First-principles data

Bi2ZrO5 (space group Pnma), Pb replacing Bi by derived from HSE06, and from the study of a defect (r2SCAN, against HSE06's band edges) → ΔE between dopant acceptor level E_A and nearest band edge 0.38 eV